When Zr_Hf in Co2HfSi2 (No. 139) (biaxially strained by -1.5% in the ordered crystal's own (001) plane, 1 out of 5) is calculated with GGA-PBE, the near-Fermi-level density of states (DOS, window half-width ≈ 0.4 eV) is 0.538 states/eV per atom.

We ran r²SCAN on a sheet of ordered W0.5Mo0.5Se0.5STe0.5 (remark: doubtful: it includes the strain energy of another functional's geometry) and found that its ΔE_mix vs. isostructural 2D WMoS3Te and 2D WMoSe3Te is 17.81 meV atom⁻¹.

We ran r²SCAN on InGa3Sb2As2 (Amm2) and found that its E_f is -0.3 eV/atom.

We ran GGA-PBE on SnGeTe2 (Cm) (remark: doubtful: it includes the strain energy of another functional's geometry) and found that its E_f is -0.2 eV/atom.

We ran PBE+D3(BJ) on the (010) O8PbSn3 surface (No. 65) (slab thickness = 6.9 Å) and found that its electron affinity χ is 7.0 eV.

Measurements on bulk MgO (cubic, Fm-3m) find a band gap of 7.5 eV. We ran HSE06@PBE on the (10-10) wurtzite MgO surface (slab thickness = 8.6 Å) and found that its theoretical bandgap energy is 4.5 eV.

When AgBiBr6CsK (No. 216) is calculated with PET-OMAD-S (machine-learned potential), the E_f is -1.2 eV/atom.

In the lab, Sb2Se3 (Pnma) shows an electron affinity of 4.15 eV. We ran PBE+D3(BJ) on a sheet of Sb2Se3 (No. 62) (layer count 1) and found that its electron affinity χ is 4.4 eV.

We ran PET-OMat-S (machine-learned potential) on NbO8TiVW (No. 6) (remark: doubtful: the cell and its end members may not have kept one structure) and found that its mixing energy relative to WTiV2O8 and WTiNb2O8 in the Pm structure is -29.89 meV atom⁻¹.

When a sheet of Bi3SbTe6 (No. 6) (3-layer stack) is calculated with HSE06@PBE (remark: doubtful), the electron affinity χ is 4.3 eV.

We ran HSE06@PBE on the (110) surface of LiAgTe (F-43m) (11.5 Å film) and found that its ionization potential (IP) is 4.8 eV.

When CoNiO6Zr2 (No. 146) is calculated with GGA-PBEsol, the E_f is -2.2 eV/atom.